At the r2SCAN+rVV10 level, the (114) tetragonal Sn2CdBeSb4 surface (I-42m, tetragonal) shows a surface energy of 0.68 J/m².